[r2SCAN+U] 6H-Ba₃Cr₂MoO₉: net magnetic moment μ = 0.0 μB per atom
[r2SCAN] alpha-As₂BaZn₂: net magnetic moment μ = 0.0 μB per atom
[r2SCAN+U] Mn3WO6 (R-3) (remark: the magnetic order is undecided): net magnetic moment μ = 0.5 μB per atom
[r2SCAN+rVV10] Cl₂LiTl (#63): net magnetic moment μ = 0.0 μB per atom
[r2SCAN+rVV10] K2ZnCr4O14·2H2O (P-1): net magnetic moment μ = 0.0 μB per atom
[r2SCAN] Ta3NiB3 (Cmcm): net magnetic moment μ = 0.0 μB per atom
[r2SCAN+rVV10] As₂Li₄Sr (#166): net magnetic moment μ = 0.0 μB per atom
[r2SCANh] Ba₄O₁₀Sn₃ (#64): net magnetic moment μ = 0.0 μB per atom
[HSE06] La₂LiNbO₆ (#14): net magnetic moment μ = 0.0 μB per atom
[r2SCAN] MgMnN2 (Pnma): net magnetic moment μ = 0.0 μB per atom
[r2SCAN] K2ZrGe2O7 (C2/c): net magnetic moment μ = 0.0 μB per atom
[r2SCAN] Th2CN (R-3m): net magnetic moment μ = 0.0 μB per atom
[r2SCAN] Ti4NiBi2 (I4/mcm): net magnetic moment μ = 0.0 μB per atom
[r2SCAN] Ge₂NiPd (#11): net magnetic moment μ = 0.0 μB per atom
[r2SCAN] LuO₈P₂Y (#119): net magnetic moment μ = 0.0 μB per atom
[r2SCAN+rVV10] SiSeS (C2/m): net magnetic moment μ = 0.0 μB per atom